First-principles data

r²SCAN on r²SCAN+rVV10 geometries gives a free-standing HfO<sub>2</sub> slab (parent phase: tetragonal P42/nmc, orientation: (110), cation layers: 6) (Miller indices referred to a 3.6 × 3.6 × 5.2 Å cell, 2 HF adsorbed per 26 Å² surface cell on each side) (remark: not checked against measurements; it may have no barrier to the lower form; the bare film was held to its symmetry; only metastable) an energy of adsorption on the initially bare film, per HF (negative when energetically favoured) of -2.542 eV.

r²SCAN+rVV10 predicts that a free-standing (001) film of 2 cation layers cut from polar orthorhombic (Pca21) ZrO2 (polar axis c, with 2 × (O replaced by 2 F) on each face per 27 Å² cell, faces named by its polarization as cut) (remark: not checked against measurements; the film left that phase as it relaxed, and what it became depends on the search; rough, as the bare film leaves this phase) has a total-energy change per oxygen atom of the bare film replaced by 2 F, with uptake of HF and release of H<sub>2</sub>O (exothermic if negative) of -2.500 eV.

one-shot HSE06 on r²SCAN+rVV10 orbitals and geometries predicts that a vacuum-separated Hf<sub>0.5</sub>Zr<sub>0.5</sub>O<sub>2</sub> (111) slab containing 5 cation planes and constructed from the non-centrosymmetric orthorhombic structure (space group Pca2_1) (polar axis: c, ordering: alternate Hf and Zr planes, adsorbate loading per face: 4 H<sub>2</sub>O per 45 Å²) (remark: the same calculation in r2SCAN+rVV10 missed its lab check; includes the effect of the field from its faces' net charge) has an energy of adsorption on the initially bare film, per H<sub>2</sub>O (negative when energetically favoured) of -0.991 eV.